Simulation summary

Formula; Symmetry; Case; Theory; Result; observed
CdMo11Ir4; P1; middle pair; DFT-PBEsol; "electronic DOS in a window of about ±0.4 eV centered on the Fermi energy 0.950 states/eV per atom; pairwise interaction energy ΔE_int (positive = repulsive) 0.010 eV"; -
ScHfZr2; Pnma; Ta(Zr) defect (site 2 of 2), 1 of 16 replaced; PET-OMat-S (machine-learned potential); ΔE_sub 0.56 eV; -
Co3GaAl3; R-3m; Pb(Ga) defect, 1 of 4 replaced; DFT-PBEsol; "a 8.045 Å; lattice constant c 4.896 Å; doped-site bond distance d_avg, averaged over the 6 nearest neighbours 2.540 Å; relative change in mean atomic volume 2.853 %"; -
SiO2; Cmc21; -; DFT-HSE06; "computed largest gap near EF 7.301 eV; computed electronic gap between occupied and empty levels 7.301 eV"; SiO2 (phase not stated): band gap 9.0 eV (300 K)
Zr2RuZn; P4/mmm; (110) slab, 11.5 Å thin film; DFT (LDA); E_vac − EF 4.25 eV; -
rock-salt GaTe; Fm-3m; B substituting for Te, 6.25% B; DFT-HSE06; electronic DOS in a window of about ±0.4 eV centered on the Fermi energy 0.312 states/eV per atom; -
Pd2AuSnSb; P3m1; -; DFT-r2SCAN; "a 4.490 Å; lattice constant c 5.681 Å"; -
MgScCu2Ga2; P-3m1; Au(Cu) defect, 1 of 12 replaced; DFT-r2SCAN; "a 4.273 Å; lattice constant c 6.137 Å; doped-site bond distance d_avg, averaged over the 3 nearest neighbours 2.570 Å; relative change in mean atomic volume 1.135 %"; -
BaRu2O8; C2/m; (110) slab, 4.7 Å thin film; DFT (LDA); magnetic moment 0.18 μ_B/atom; -
Sc3Co2Zn3; P31m; In(Zn) defect, 1 of 9 replaced; r2SCAN+SOC; electronic DOS in a window of about ±0.4 eV centered on the Fermi energy 0.774 states/eV per atom; -
LaIr2Al2; P4/nmm; (100) slab, 10.7 Å thin film; optB88-vdW; E_vac − EF 4.13 eV; -
BSe; -; Si(B) defect in a sheet, 1 of 32 replaced; HSE03; "computed largest gap near EF 2.876 eV; net μ_spin per cell 1 Bohr magnetons; maximum site-projected spin moment 0.057 Bohr magnetons"; -
Pd7Sn8; P2/m; -; PET-MAD-S 1.6 (machine-learned potential); V/N 20.2 Å³ per atom; -
In5S7; C2/m; -; DFT-PBEsol; computed bandgap 0.00 eV; -
Sr3Au4Al2; C2/m; -; DFT-HSE06; electronic DOS in a window of about ±0.4 eV centered on the Fermi energy 0.447 states/eV per atom; -
delafossite AgInO2; -; substitutional vanadium on the In site, 1 of 7 replaced; DFT-PBEsol; ΔE_sub -1.31 eV; -